Computed values

When an adatom of hydrogen on the (0001)-oriented titanium surface (H coverage 1.9 atoms/nm², lowest-energy site) is calculated with RPBE on rescaled rev-vdW-DF2 geometries (remark: the same calculation in rev-vdW-DF2 missed its lab check on pure metals; magnetic, but relaxed without spin), the reaction energy for 1/2 H$_{2}$(g) → H(ads) (negative means exothermic) is -0.97 eV.